DFT results

CoTi3O7 in P-1 by DFT (r2SCAN) => incompressibility 196 GPa
MgNbOsIr in F-43m by DFT (r2SCAN) => incompressibility 235 GPa
CsSc6Te6Se3 in P-31m by r2SCAN+rVV10 => incompressibility 24 GPa
ZnBeTe2 in R3m by DFT (r2SCAN) => incompressibility 54 GPa
Sm9Si2As8 in R-3m by DFT (r2SCAN) => incompressibility 80 GPa
KSbS3 in P21 by DFT (r2SCAN) => incompressibility 16 GPa
NiCo2MnNb2O9 in P-3 by r2SCAN+rVV10 => incompressibility 180 GPa
Li3Ti8N12 in Cmmm by DFT (r2SCAN) => incompressibility 212 GPa
Co2TeO6 in R-3 by r2SCAN+U+rVV10 => incompressibility 85 GPa
L10 MnGa in P4/mmm by DFT (r2SCAN) => incompressibility 101 GPa
NbNi6Al in P4/mmm by DFT (r2SCAN) => incompressibility 216 GPa
Pd3Cu2Au4Sn in Cmmm by r2SCAN+rVV10 => incompressibility 168 GPa